DFT results

Compound & Symmetry & Functional & Volume [Å³ per atom] \\
\hline
Mg₄Zn₂STe₅ & P3m1, trigonal & DFT (r2SCAN) & 24.1 \\